Computed values

β-Si3N4, complex of phosphorus replacing silicon and germanium replacing silicon, in the q = -1 charge state / r2SCAN / Bader charge on a single N atom at 3.3 Å from the defect centre -2.32 e / Si Bader charge (mean of 4 atoms, 3.5 Å from defect centre) 3.10 e / q_Bader(N) at 3.6 Å from the defect centre (mean of 2 atoms, lower-valued of 2 distinct sets there) -2.33 e / Bader charge on a single N atom at 3.6 Å from the defect centre, the higher of 2 distinct values there -2.12 e / Bader charge on a single Si atom at 3.8 Å from the defect centre 3.10 e / Bader charge on a single N atom at 4.4 Å from the defect centre -2.34 e